Simulation summary

## NaCl-type BiLu(001) surface, 9.3 Å film
revPBE results
remark: doubtful: it includes the strain energy of another functional's geometry
surface energy: 0.5 J/m²